{"formula": "ligand redistribution TiBr4(g) + AlH(CH3)2(g) → TiHBr3(g) + Al(CH3)2Br(g)", "xc": "ωB97X-D3(BJ)", "Ti–Br bond distance (reacting bond, first reactant) [Å]": 2.30, "Ti-Br Mayer BO (reacting bond, reactant 1)": 1.24, "q_Hirshfeld(Ti) in the first reactant [e]": 0.30, "d(Al–H) of the reacting bond in the second reactant [Å]": 1.59, "Mayer's bond order for the reacting aluminum-hydrogen bond in the second-listed reactant": 0.94, "Al Hirshfeld charge (reactant 2) [e]": 0.55}
{"formula": "the gas-phase ligand exchange TiBr4 + Al(C2H5)3 → Ti(C2H5)Br3 + Al(C2H5)2Br", "xc": "ωB97X-D3(BJ)", "Ti–Br bond distance (reacting bond, first reactant) [Å]": 2.30, "Ti-Br Mayer BO (reacting bond, reactant 1)": 1.24, "q_Hirshfeld(Ti) in the first reactant [e]": 0.30, "d(Al–C) of the reacting bond in the second reactant [Å]": 1.96, "Mayer's bond order for the reacting aluminum-carbon bond in the second-listed reactant": 1.03, "Al Hirshfeld charge (reactant 2) [e]": 0.57}
{"formula": "first-order saddle point on the gas-phase ligand-exchange pathway from TiBr4 + SiH2I2 to TiBr3I + SiH2BrI", "case": "along the singlet reaction coordinate", "xc": "ωB97X-D3(BJ)", "interatomic distance R(Ti-Br) of the cleaving bond [Å]": 2.60, "MBO(Ti–Br) for the breaking bond": 0.63, "interatomic distance R(Si-I) of the cleaving bond [Å]": 2.71, "MBO(Si–I) for the breaking bond": 0.64, "forming Ti–I bond length [Å]": 2.68, "Mayer bond index for the forming Ti-I bond": 0.85}
{"formula": "the gas-phase protolysis TiBr4 + N2H4 → Ti(NH2NH)Br3 + HBr", "xc": "ωB97X-D3(BJ)", "Ti–Br bond distance (reacting bond, first reactant) [Å]": 2.30, "Ti-Br Mayer BO (reacting bond, reactant 1)": 1.24, "q_Hirshfeld(Ti) in the first reactant [e]": 0.30, "d(H–N) of the reacting bond in the second reactant [Å]": 1.02, "Mayer's bond order for the reacting hydrogen-nitrogen bond in the second-listed reactant": 0.99}
{"formula": "gaseous TiBr(NMe2)3", "xc": "PBE0-D3(BJ)", "Ti-L bond length (L bound through Br) [Å]": 2.431, "Ti-L bond length (L bound through N) [Å]": 1.870, "IAO net atomic charge on the central titanium atom [e]": 1.24, "Bader partial charge on the Ti centre [e]": 2.05}